| Compound | Case | Method | Remark | Work function of the bare surface [eV] |
|---|---|---|---|---|
| Ta(110) (clean surface) | ordered monolayer of the carboxylic acid C12H24O3 (R-COOH → RCOO* + ½ H2, R = 11-hydroxyundecyl), 4.35 molecules per nm², 1 per cell | r²SCAN+rVV10 on rev-vdW-DF2 geometries | not checked against measurements | 5.01 |
| bare RuO$_2$(110) surface | ordered monolayer of the thiol C8H18S (R-SH → RS* + H*, R = octyl, H* on a surface anion), 2.55 molecules per nm², 1 per cell | r²SCAN+rVV10 on rev-vdW-DF2 geometries | not checked against measurements; r2SCAN+rVV10's magnetism here may be an artefact | 5.61 |
| Ir(111) (clean surface) | ordered monolayer of C6H6O (R-OH → RO* + ½ H2, R = phenyl), 5.24 molecules per nm², 2 per cell | r²SCAN+rVV10 on rev-vdW-DF2 geometries | not checked against measurements | 5.64 |
| bare RuAl(110) surface | ordered monolayer of the alkyne C6H10 (R-C≡CH → RCC* + ½ H2, R = butyl), 5.32 molecules per nm², 2 per cell | optB88-vdW on rev-vdW-DF2 geometries | not checked against measurements; r2SCAN+rVV10's magnetism here may be an artefact; noisy by about 0.05 eV | 4.91 |
| bare Ti(0001) | ordered monolayer of the carboxylic acid C9H18O2 (R-COOH → RCOO* + ½ H2, R = octyl), 3.85 molecules per nm², 2 per cell | BEEF-vdW on rev-vdW-DF2 geometries | not checked against measurements; r2SCAN+rVV10's magnetism here may be an artefact | 4.53 |
| bare Al(111) | ordered monolayer of the thiol C6H6S (R-SH → RS* + ½ H2, R = phenyl), 3.63 molecules per nm², 1 per cell | optB88-vdW on rev-vdW-DF2 geometries | not checked against measurements; noisy by about 0.05 eV | 4.23 |
| Rh(111) (clean surface) | ordered monolayer of the alkyne C10H18 (R-C≡CH → RCC* + ½ H2, R = octyl), 5.36 molecules per nm², 1 per cell | optB88-vdW on rev-vdW-DF2 geometries | not checked against measurements; noisy by about 0.05 eV | 5.46 |